LaAgAu in P-6m2, hexagonal by r²SCAN → electronic density of states near the Fermi level (within about 0.2 eV) 0.765 states/eV per atom, mean magnitude of the group velocity on the Fermi surface 4.632 10⁵ m/s
MgCdSn2O4 in Pm, at 8 GPa by PBE+D3(BJ) → unit cell dimension a 4.913 Å, lattice constant b 3.334 Å, c-axis lattice parameter 7.197 Å, density ρ 6.229 g cm⁻³, mean distance to the closest neighbouring atom 2.053 Å, shortest Cd nearest-neighbour distance 2.170 Å
MgGeN2 in R3m, rhombohedral by GGA-PBEsol → unit cell dimension a 3.200 Å, c-axis lattice parameter 16.20 Å, density ρ 4.334 g cm⁻³, mean distance to the closest neighbouring atom 1.876 Å, shortest Mg nearest-neighbour distance 1.992 Å, longest Mg bond length in the first coordination shell 2.142 Å; vs observed: MgGeN2 (Pna21): density 4.41 g/cm³ (X-ray density, X-ray powder diffraction)
Hf3P2S3 in P-62m, hexagonal by GGA-PBEsol → ΔH_f -1.20 eV atom⁻¹
CoMo3 in Immm, orthorhombic by EAM (force field) (remark: not the ground state) → bulk modulus B 184 GPa
Sr3NbTi2O9 in P4/mmm by r²SCAN (remark: doubtful) → electronic density of states near the Fermi level (within about 0.4 eV) 0.184 states/eV per atom
Zn2Hg2SeSTe2 in Pmm2, orthorhombic by GGA-PBEsol → atomic volume 27.3 Å^3/atom
stannite-type Cu2MnSnS4, under uniaxial strain of -1.5% in the [100] direction by GGA-PBE → c-axis lattice parameter 10.96 Å, density ρ 4.306 g cm⁻³, mean distance to the closest neighbouring atom 2.348 Å, shortest Sn nearest-neighbour distance 2.479 Å, longest Sn bond length in the first coordination shell 2.479 Å; vs observed: unstrained Cu2MnSnS4 (tetragonal, I-42m): c = 10.812 Å, density 4.38 g/cm³